Computed values

Calculations on SrZnGe2O6 (R-3) with DFT-HSE06 yield a crystal density of 4.957 g/cc, an average nearest-neighbour interatomic distance of 1.957 Å, an a-axis lattice constant of 5.042 Å, a cell parameter along the c axis of 18.00 Å and a ⟨dNN⟩ (Ge site, 3-fold coordination) of 1.868 Å.

With vdW-DF3-opt1, we obtain for RhPtW₆ (P4/mmm, tetragonal) (at 4.5 GPa) a density of electronic states g(E) within roughly 0.2 eV on either side of the Fermi level of 0.894 states/eV per atom.

Calculations on Al₂Zn₂Ti₂Hf (C2/m, monoclinic) (+2.25% biaxial strain in the (001) plane, other dimensions held) with r2SCAN+SOC (remark: doubtful: the average over energy may be far from the value at the Fermi level itself, and can even change the other way) yield a density of electronic states g(E) within roughly 0.4 eV on either side of the Fermi level of 0.714 states/eV per atom.

Calculations on Ag₂SrGeS₂Se₂ (P1, triclinic) with vdW-DF-cx yield a calculated VBM–CBM gap of 0.25 eV.

With DFT-PBEsol, we obtain for Ga₄Mn₃ (Immm, orthorhombic) a density of electronic states g(E) within roughly 0.2 eV on either side of the Fermi level of 0.700 states/eV per atom, a spin polarisation in the vicinity of the Fermi level of -26.26 % and a max. atomic spin moment ms of 2.869 Bohr magnetons.

Calculations on GeH₂ClI (Pna2₁, orthorhombic) (at 2 GPa) with r2SCAN+D3(BJ) yield a mean atomic volume of 20.3 Å³ per atom.

Calculations on Ta₂VScO₈ (P2, monoclinic) with DFT-HSE06 yield a max. atomic spin moment ms of 1.854 Bohr magnetons.

With r2SCAN+rVV10, we obtain for MnLa₂CdO₆ (R3, rhombohedral) (R3 order with 57% unlike pairs) a magnetic moment of 0.30 μB/atom.

Calculations on PtHfSr₂O₆ (Fm3̄m, cubic) (at 10 GPa) with DFT-PBEsol (remark: doubtful) yield a harmonic average of the effective mass of holes over crystal directions of 1.540 m0.

With HSE06+D3(BJ), we obtain for LiH₄PCO₃ (P2₁/c, monoclinic) a calculated minimum vertical band gap of 7.842 eV and a harmonic average of the effective mass of holes over crystal directions of 3.840 m0.

With vdW-DF3-opt2, we obtain for Ag6CdGa (P4/mmm) (on the lattice of Ag6ZnGa) a density of electronic states g(E) within roughly 0.2 eV on either side of the Fermi level of 0.311 states/eV per atom.

Calculations on HgCd₃SeTe₃ (P3m1, trigonal) with DFT-r2SCAN yield a me* of 0.05 m0.

With r2SCAN+rVV10, we obtain for PdMnSeS₃ (Cm, monoclinic) (remark: doubtful: it includes the strain energy of another functional's geometry) a formation enthalpy of -0.53 eV/atom.

With PET-OMat-S (machine-learned potential), we obtain for CoInNi4 (Pm) (remark: without LO-TO splitting) a highest Γ-point phonon frequency of 290 cm⁻¹.

With DFT-r2SCAN, we obtain for BiSnIn₂Au (P3m1, trigonal) a formation enthalpy of -0.04 eV/atom.

Calculations on AlNi₆Fe₅ (Immm, orthorhombic) with MACE-MPA-0 (machine-learned potential) yield a formation enthalpy of -0.14 eV/atom.

Calculations on IrBaK₂O₄ (I4̄m2, tetragonal) with optB88-vdW yield a max. atomic spin moment ms of 1.515 Bohr magnetons.

Calculations on Ni₃Nb₄ (P6/mmm, hexagonal) (on the lattice of Nb4Au3) with DFT (LDA) yield a density of electronic states g(E) within roughly 0.2 eV on either side of the Fermi level of 1.292 states/eV per atom.

Calculations on CuLa₃N₃ (P4/mmm, tetragonal) with vdW-DF2 yield a mean atomic volume of 19.1 Å³ per atom.

Calculations on VTa₂S₂Se₄ (P3m1, trigonal) with mBEEF (remark: doubtful: it includes the strain energy of another functional's geometry) yield a formation enthalpy of -0.77 eV/atom.

With r2SCAN0, we obtain for C₅OsSe₅ (C2/c, monoclinic) a calculated VBM–CBM gap of 2.51 eV.

With DFT-r2SCAN, we obtain for stannite-type SnCdCu₂Te₄ (-2.4% biaxial strain in the (110) plane) a strain perpendicular to the (110) plane of 2.054 %.

With PBEsol+SOC, we obtain for Bi₂NiMn₆ (P6̄2m, hexagonal) (remark: not the ground state) a density of electronic states g(E) within roughly 0.2 eV on either side of the Fermi level of 0.956 states/eV per atom, a max. atomic spin moment ms of 3.351 Bohr magnetons and a maximum absolute local orbital moment of 0.046 Bohr magnetons.

Calculations on ZnBaSb₂ (I4/mmm, tetragonal) with DFT-r2SCAN yield a crystal density of 6.093 g/cc, an average nearest-neighbour interatomic distance of 3.061 Å, an a-axis lattice constant of 4.469 Å, a cell parameter along the c axis of 24.35 Å and an avg. 1NN shell distance (Sb site) of 3.169 Å. Experimentally, it has a density of 6.12 g/cm³ (SrZnBi2 type, single crystal, X-ray density, X-ray diffraction) and a = 4.584, c = 23.05 Å (SrZnBi2 type, single crystal, X-ray diffraction).